Q: What does r2SCAN give for titanium dioxide (space group P3̄m1)?
A: The ΔE_f is -3.2 eV atom⁻¹.
In experiments on TiO2 (orthorhombic), the formation enthalpy is -912 kJ/mol, or -3.15 eV/atom (293 K).

Task: estimate the r2SCAN result for Sn₅Mn₆TiGe (space group P6mm).
Answer: ΔE_f -0.1 eV atom⁻¹

Q: What does r²SCAN+rVV10 give for Np₂CsSe₆ (space group C2/m)?
A: The ΔE_f is -1.4 eV atom⁻¹.

Task: estimate the r2SCAN result for SnAuLa (space group F4̄3m).
Answer: ΔE_f -1.0 eV atom⁻¹

Task: estimate the r²SCAN+U result for TcCoF₆ (space group R3̄).
Answer: ΔE_f -2.5 eV atom⁻¹

Task: estimate the r2SCAN result for AlLi₂BS₄ (space group I4̄).
Answer: ΔE_f -1.2 eV atom⁻¹

Task: estimate the r²SCAN+rVV10 result for CaSi₅P₅F₂ (space group P3̄m1).
Answer: ΔE_f -1.1 eV atom⁻¹

Task: estimate the r2SCAN result for SnTi₂ (space group P6₃/mmc).
Answer: ΔE_f -0.4 eV atom⁻¹

Task: estimate the HSEsol result for PdC₂N₂ (space group Cmmm).
Answer: ΔE_f 0.4 eV atom⁻¹
As measured, PdC2N2 (phase not stated) has a formation enthalpy of 218 kJ/mol, or 0.45186 eV/atom (298 K).

Task: estimate the r2SCAN result for Cs2PdBiAs (space group Ama2).
Answer: ΔE_f -0.6 eV atom⁻¹

Q: What does r2SCAN give for Pt₂TiMgAs₂ (space group R3m)?
A: The ΔE_f is -0.8 eV atom⁻¹.

Q: What does r2SCAN give for AuNiMn₂Sb₂ (space group P4̄m2)?
A: The ΔE_f is -0.3 eV atom⁻¹.

Q: What does r²SCAN+rVV10 give for CsNa2Cu2Cl7 (space group P2/c)?
A: The ΔE_f is -1.5 eV atom⁻¹.

Q: What does r2SCAN give for Zr₂LiN₃ (space group R3̄m)?
A: The ΔE_f is -1.5 eV atom⁻¹.

Task: estimate the r²SCAN+rVV10 result for Na2V4O11 (space group C2/m).
Answer: ΔE_f -2.5 eV atom⁻¹

Q: What does r²SCAN+U give for CrGeO₄ (space group I4₁md)?
A: The ΔE_f is -2.0 eV atom⁻¹.